4H-SiC (P63mc), Sn on C's site, 4H polytype, hexagonal (h) C site, charge +1, 1 unpaired electron, no free-carrier scattering, 1e20 defects/cm³ | PBEsol (partly with r2SCAN force constants) + T-matrix and Boltzmann transport (remark: the same calculation in r2SCAN missed its lab check on dopants that give free carriers; the defect's scattering is probably a little low; leaves out scattering by the defect's spin or reorientation; rough, as its electronic state depends on the k-points; sensitive to a small gap between the defect's levels) | defect contribution to the mean phonon scattering rate at 2 THz: 4.0 ns⁻¹ | defect contribution to the mean phonon scattering rate at 3 THz: 210 ns⁻¹ | defect contribution to the mean phonon scattering rate at 4 THz: 280 ns⁻¹ | defect contribution to the mean phonon scattering rate at 6 THz: 130 ns⁻¹ | defect contribution to the mean phonon scattering rate at 8 THz: 180 ns⁻¹ | defect contribution to the mean phonon scattering rate at 12 THz: 140 ns⁻¹